Within r²SCAN, cubic Sc2ZnSe4(111) (Fd-3m, no. 227) (outermost layer a half-occupied layer of Sc, subsurface Zn) is found to have a surface energy of 0.68 J m⁻².
triclinic NiSb2F12 (P-1, no. 2) was studied in r2SCAN+U+rVV10, where its monolayer electron affinity equals 5.64 eV, its vertical distance between the top and bottom atoms of a layer equals 7.29 Å, its interlayer spacing in the crystal equals 8.10 Å and its shortest distance between atoms in adjacent layers equals 2.81 Å.
Within r2SCAN+rVV10 with HSE06 band edges, cubic Bi4Au3Sm3 (I-43d, no. 220) is found to have a p-type limit of E_F − E_V of -0.40 eV and a depth of the n-type pinning level below E_C of -0.25 eV.
Within r2SCAN with HSE06 band edges, a Br(Te) center in marcasite FeTe2 (at the defect's most favorable μ limit) is found to have a defect formation energy at the valence band maximum (q = +1) of 1.40 eV, a defect formation energy at the valence band maximum (q = 0) of 1.73 eV and a defect formation energy at the valence band maximum (q = -1) of 2.52 eV.
triclinic MgV4O10·4H2O (P-1, no. 2) was studied in r2SCAN+U, where its E_form equals -1.89 eV per atom.
Within r²SCAN, monoclinic SrSeO3(10-1) (P21/m, no. 11) (outermost layer Se, subsurface 2 O, from the bulk band edges) is found to have an EA of 1.96 eV.
Within r²SCAN, the (10-11) surface of NaInS2 (R-3m) (ending in half a plane of Na over S) is found to have a surface energy of 0.51 J m⁻².
As measured, SiC (4H, P63mc) has an electron affinity of 3.7 eV. 14H-SiC(10-10) (outermost layer SiC (out of Si5C5), subsurface Si3C3 (out of Si5C5) and Si4C4, from the bulk band edges) was studied in r²SCAN, where its EA equals 3.74 eV.